DFT results

the reaction Mo(C6H6)(CO)* → Mo(C6H6)* + CO* on Mo(110) precovered with 8.0 O per nm², 1.12 nm² cell by harmonic transition-state theory on r2SCAN+rVV10//rev-vdW-DF2 (remark: the same calculation in rev-vdW-DF2 missed its lab check on clean surfaces' barriers; the layer rearranges into a higher form than its reference, and a lower one may exist; the barrier may be too high, as the path starts above the reactants' lowest state) → log10(k$_{1}$/s⁻¹), forward step, T = 200 °C -0.6, log10(k$_{1}$/s⁻¹), forward step, T = 300 °C 1.6, log10(k$_{1}$/s⁻¹), forward step, T = 400 °C 3.2
loss of one H atom from adsorbed CCHCH$_{2}$CC to the Ru(0001) surface, leaving CCHCHCC* and H* by harmonic transition-state theory on RPBE//rev-vdW-DF2 → log10(k$_{1}$/s⁻¹), forward step, T = 200 °C 4.4, log10(k$_{1}$/s⁻¹), forward step, T = 300 °C 5.9, log10(k$_{1}$/s⁻¹), forward step, T = 400 °C 7.0, 300 °C reverse rate constant per site at unit coverages, log10(k/s⁻¹) 4.5